First-principles data

Compound	System	Functional	Remark	Result
clean silicon (001) 2×1 surface with SB steps of the rebonded type	reaction SbH3(g) → SbH2* + H* (dissociative adsorption) at the two atoms of the upper terrace's last dimer (bare Si and bare Si), 4.73 nm² surface cell	r2SCAN+rVV10	the steps were kept buckled, though a level form with spins is lower in some methods	zero-point vibrational energy (ZPVE) correction to the reaction energy of the product relative to the separated reactants 0.08 eV
Ge(111), with one H on each top Ge atom	etch step (*Ge)GeF3 + HCl(g) → *GeH + GeClF3(g) (HCl breaking the last Ge-Ge back bond; once the site has reacted with 2 HF), 1.25 nm² cell	r2SCAN+rVV10	may include the relief of strain in an etched pit	ZPE correction to the reaction energy (separated reactants → separated products) 0.04 eV